Simulation summary

MgZnO2 [Pmc21], Hf on Mg's site, an ordered alloy / r2SCAN / Bader charge of the Hf atom in charge state +2 2.58 e
surface-fluorinated monoclinic HfO2(-111) (F coverage: 18.3 atoms/nm²), top Hf atom (originally bonded to 6 F; already out on the surface, 6.3 Å from its lattice site) carrying 1 CH3CN, rebuilt surface, 1.31 nm² simulation cell / r2SCAN+rVV10 (remark: the surface has many rebuilt forms, and lower ones may exist; the surface is metastable, as it has a lower form) / net Bader charge on the Hf atom 2.86 e / total ligand charge by Bader partitioning 0.12 e / outward relaxation of the Hf atom -0.57 Å / minimum Hf-surface bond length 2.09 Å / number of surface bonds retained by the Hf atom 4